Computed values

PBEsol gives Ge3Pb3C2 (R3m) an electronic DOS in a window of about ±0.2 eV centered on the Fermi energy of 0.251 states/eV per atom, an isotropic shear modulus μ (Hill approximation) of 19.54 GPa, an aggregate Young's modulus Y (VRH) of 52.88 GPa, a second-order elastic constant C11 of 116.0 GPa, a second-order elastic constant C12 of 53.50 GPa and a second-order elastic constant C13 of 19.73 GPa. HISS+SOC gives tetragonal SrRhSi (P4/nmm, tetragonal) (in the SrCoSi lattice) an electronic DOS in a window of about ±0.2 eV centered on the Fermi energy of 0.386 states/eV per atom. PBEsol gives cubic V6RhSi (Pm-3, cubic) an electronic DOS in a window of about ±0.2 eV centered on the Fermi energy of 1.231 states/eV per atom, an isotropic shear modulus μ (Hill approximation) of 105.4 GPa, an aggregate Young's modulus Y (VRH) of 272.8 GPa, a second-order elastic constant C11 of 383.6 GPa, a second-order elastic constant C12 of 140.6 GPa and a second-order elastic constant C44 of 95.79 GPa. AM05 predicts that orthorhombic CaNiPd (Imma, orthorhombic) has an electronic DOS in a window of about ±0.2 eV centered on the Fermi energy of 0.750 states/eV per atom. rVV10 gives orthorhombic NbCoMo4 (Cmm2, orthorhombic) ((001) in-plane biaxial strain of +0.8%) an electronic DOS in a window of about ±0.2 eV centered on the Fermi energy of 0.780 states/eV per atom. PBEsol+SOC gives hexagonal LaZnSi (P6_3/mmc, hexagonal) an electronic DOS in a window of about ±0.2 eV centered on the Fermi energy of 0.749 states/eV per atom. r2SCAN predicts that rhombohedral TiZrCN (R3m, rhombohedral) has an electronic DOS in a window of about ±0.2 eV centered on the Fermi energy of 0.296 states/eV per atom, a mean Fermi speed of 6.766 10⁵ m/s, a free-carrier plasma energy averaged over all directions of 6.097 eV, a ħω_p,ab of 6.051 eV, a Drude plasma frequency for light polarized along c of 6.190 eV and a product of resistivity and electron mean free path, averaged over directions of 9.868 10⁻¹⁶ Ω m². HSE06 gives orthorhombic FePSe (Pmn2_1, orthorhombic) an electronic DOS in a window of about ±0.2 eV centered on the Fermi energy of 0.079 states/eV per atom, a spin polarisation near the Fermi level of -29.87 % and a largest local spin magnetic moment μ_spin of 1.004 μB. r2SCAN gives B19 MoRh (-1.2% uniaxial strain parallel to [010]) an electronic DOS in a window of about ±0.2 eV centered on the Fermi energy of 0.765 states/eV per atom, a mean Fermi speed of 5.321 10⁵ m/s, a strain-induced change in total energy of 3.396 meV atom⁻¹ and an axial stress under uniaxial loading (tensile positive) of -6.142 GPa. optB88-vdW gives GeIn2S2Te2 (R3m) an electronic DOS in a window of about ±0.2 eV centered on the Fermi energy of 0.314 states/eV per atom. rSCAN predicts that orthorhombic Sc3Se2S (Immm, orthorhombic) (-1% uniaxial strain parallel to [001]) has an electronic DOS in a window of about ±0.2 eV centered on the Fermi energy of 0.508 states/eV per atom. HSEsol predicts that tetragonal NbCu2 (I4/mmm, tetragonal) (in the NbNi2 lattice) has an electronic DOS in a window of about ±0.2 eV centered on the Fermi energy of 0.371 states/eV per atom and a mean Fermi speed of 5.979 10⁵ m/s.